{"formula": "Sc1 Sn1 Te1", "sg": "P4/nmm", "case": "at a pressure of 4 GPa", "xc": "LDA", "density of states within about 0.2 eV of the Fermi level [states/eV per atom]": 0.473}
{"formula": "Sb1 Se1", "sg": "P-3m1", "xc": "sX-LDA", "volume [Å³ per atom]": 26.1}
{"formula": "Cd3 Hg1 Te6 Zn2", "sg": "Cm", "xc": "PBEsol", "lowest optical phonon at the zone centre (negative if imaginary) [cm⁻¹]": 24.04}
{"formula": "Mo2 Ni1 Pt1 Ti8", "sg": "I4/mmm", "case": "(100) in-plane biaxial strain of +1.5%, no out-of-plane cell relaxation", "xc": "r2SCAN", "calculated band gap [eV]": 0.00}